DFT results

crystal; symmetry; case; method; remark; result
hexagonal GaN; -; vacancy–In defect pair (VN–InGa), spin state with total moment 0 μB for defect charge +1 and 1 μB for defect charge 0; DD-r²SCAN; "the carrier changes its orbital on the way; such barriers missed their lab check, and real ones can be far lower"; "nonradiative electron capture barrier in the Marcus approximation, charge state +1 before capture 0.02 eV; Marcus hole-capture barrier, q = 0 2.35 eV"
gas-phase dissociation InMe2(vinyl) → InMe(vinyl) + CH3; -; -; r²SCAN-D4//ωB97X-D3(BJ); not checked against measurements; dissociation energy at 0 K 2.43 eV
diamond cubic Si; Fd-3m, no. 227; C–Al defect pair (Cᵢ–Al_Si), most stable geometry for each charge state; r²SCAN; -; "lowest eigenvalue of the elastic dipole tensor in charge state 0 (positive for lattice expansion) -4.0 eV; middle principal value of the elastic dipole tensor P_ij at q = 0 (positive = expands the crystal) 9.6 eV; largest eigenvalue of the defect force-dipole tensor at charge 0 (positive when the defect expands the lattice) 15.4 eV"
MgO; Fm-3m; C on O's site; r²SCAN; the spin is unsure; "μ_C in the PAW sphere at defect charge state q = 0 0.78 μ_B; μ_C in the PAW sphere at defect charge state q = -1 0.37 μ_B"
amorphous In-Ga-Zn-O (In:Ga:Zn = 1:3:2); -; "O atom (bonded to 1 In, 1 Ga and 1 Zn; 2.63 Å from the defect) at an O vacancy holding one H (charge -1; as H on metal; the missing O was bonded to 1 In, 1 Ga and 2 Zn; nearest metals Zn at 1.4 Å, Ga at 1.6 Å, Zn at 2.3 Å, In at 2.4 Å and Ga at 3.4 Å)"; r²SCAN; "such values missed their lab check; a learned potential made the glass; it may ionize in a larger cell; metals trap two of the electrons, and in HSE06 such forms are almost never as stable as charge +1"; "¹⁷O quadrupolar coupling constant C_Q 5.58 MHz; η (EFG) 0.72"
gaseous SiH(OSiH3)3; -; -; ωB97X-D3(BJ); -; dipole moment μ 0.90 D
gas-phase reaction Ti(MeCp)F3 → Ti(MeCp)F2 + F; -; -; PBE0-D3(BJ); -; "R(Ti-F_LG) in the reactant, LG = leaving group 1.774 Å; summed Wiberg-Mayer bond order to the departing ligand 0.83; relaxed force constant of the dissociating bond 396 N/m; q_Bader(leaving ligand) in the reactant -0.66 e; non-ZPE-corrected dissociation energy to fragments in their unrelaxed geometries 563 kJ/mol"
the reaction RuCl2(CO)2* → RuCl2(CO)* + CO* on Ru(0001) precovered with 5.9 Cl per nm²; -; 1.02 nm² cell; harmonic transition-state theory on RPBE//rev-vdW-DF2; "an adsorbed state may be short-lived; the barrier may be too high, as the path starts above the reactants' lowest state; the saddle has no imaginary mode on a rigid slab; the barrier may be too low, as DFT didn't follow the whole path; an earlier saddle may be higher"; log10 of the reverse rate coefficient in s⁻¹ per surface site at 300 °C, for unit coverages of the reacting species -5.0
a-SiCN:H with 21 at.% H (modeled as Si₄₆N₃₂C₂₆H₂₈); -; one Ne atom, migration saddle point at a single cell's bottleneck, within a ring of 6 Si, 3 C and 3 N, nearest atom of the unperturbed glass 1.47 Å from the center, Ne–H the shortest contact at 1.87 Å; r²SCAN+rVV10; the glass is a bond-switching model; "Bader effective charge of neon -0.07 e; maximum host-atom displacement 0.42 Å; glass strain energy 0.66 eV"
Ru(CO)₅⁺ → CO⁺ + Ru(CO)₄ (gas phase); -; -; ωB97M-V//ωB97X-D3(BJ); not checked against measurements; E_diss at 0 K 8.10 eV
substitutional C at the Si site near the interface between SiO₂ and the polar faces of 4H-SiC; -; Si-face (0001) 4H-SiC under study at interface 1 with SiO₂, defect depth 3.2 Å in the 4H-SiC; r²SCAN; "one site in one model; shallow levels aren't counted"; charge state stable throughout the bandgap of 4H-SiC 0.00 e
one extra Ba atom in 7% F fluorosilicate glass (SiOF); -; charge 0 e, most stable site in each amorphous cell, cell-averaged; r²SCAN+rVV10 on r²SCAN geometries; "not checked against measurements; the glass is a bond-switching model"; "solution energy with bulk barium as the reference state -1.21 eV; solution energy relative to a free Ba atom -3.41 eV"
one oxygen atom introduced into the amorphous WN structure; -; 1.98, 2.07 and 2.14 Å from nearby tungsten atoms, at one cell's lowest-energy site; r²SCAN; a learned potential made the glass; "O vibrational frequency (frozen host, lowest of three modes) 446 1/cm; median of the three oxygen vibration frequencies in the frozen-host approximation 561 1/cm; vibrational frequency ν_max of O (highest of 3 modes, fixed host) 678 1/cm"
Cl_O defect in a-In-Ga-Zn-O with a cation ratio of In:Ga:Zn = 1:3:6; -; where the host O had bonds of 1.82 Å to Ga and 1.87 and 1.94 Å to Zn, Fermi level at the bottom of the conduction band, with respect to 1/2 Cl₂ and 1/2 O₂; HISS; "a learned potential made the glass; not checked against measurements; one site in one model"; charged-state formation energy (q = +1) 2.68 eV
CF4 adsorbed on amorphous Si3N4 with 4.3 NH2 and 4.3 NH per nm²; -; coverage 0.86 per nm², intact; r²SCAN+rVV10; "one small patch, and a learned potential made the glass; the surface is metastable, as it has a lower form"; "minimum non-bonding separation of adsorbate F from surface H 2.39 Å; largest adsorption-induced change in C-F bond length -0.010 Å"
cubic BAs; F-43m; W on B's site, charge -1, W relaxed off the site, like an interstitial beside a vacancy, no free-carrier scattering, 1e20 defects/cm³; r²SCAN + T-matrix and Boltzmann transport; "this method missed its lab check on dopants that give free carriers; rough, as its electronic state depends on the k-points"; "relative lowering of the 300 K lattice thermal conductivity 95 %; defect contribution to the thermal resistivity at 300 K 14 m K/kW"